Compound, Space group, System, Method, Remark, Result
Li2RuZnC6N6, "Fm-3m, no. 225", -, HSE06 hybrid DFT, -, calculated minimum vertical band gap 4.126 eV
ordered K0.2Na0.8F, "R-3m, no. 166", -, PET-MAD-S 1.6 (machine-learned potential), -, C44 36.56 GPa; Poisson's ratio from the Hill-averaged bulk and shear moduli 0.243; longitudinal wave velocity of the polycrystalline aggregate 5.543 km/s; aggregate shear-wave velocity VS 3.227 km/s; Debye temperature from elastic constants 449.3 K
BaSr2Cu, "P4mm, no. 99", -, PET-OMAD-S (machine-learned potential), without LO-TO splitting, top zone-centre optical mode 108 cm⁻¹
Ba2Cu, "I4/mmm, no. 139", with the lattice vectors of Ba2Ag, HSE06 hybrid DFT, without LO-TO splitting, top zone-centre optical mode 86 cm⁻¹